crystal  functional  activation barrier from reactants adsorbed at infinite separation [eV]
reaction of adsorbed C6H6 with adsorbed O to form adsorbed cyclic CCHCHCHCHCH and adsorbed OH on Mo(110)  RPBE//rev-vdW-DF2  1.58